First-principles data

When the initial uptake of Mo(CO)6 with no inhibitor on wurtzite CoO(0001) with 5.7 bridging OH per nm² (a model of cobalt's native oxide) versus amorphous SiO2 with 4.1 OH per nm² (partial pressure of the precursor: 10 Pa) is calculated with transition-state theory on r²SCAN+rVV10 (no better than guessing on published processes) (remark: this method missed its lab check on sticking probabilities; first steps on ideal surfaces, not a film's selectivity; one patch of a glass that a learned potential made; the slab has a lower form; this approach missed its lab check on selectivity), the log10 of the uptake rate on oxidised Co over that on SiO2 (150 °C) is 1.4, the log10 of the uptake rate on oxidised Co over that on SiO2 (250 °C) is 1.0 and the log10 of the uptake rate on oxidised Co over that on SiO2 (350 °C) is 0.8.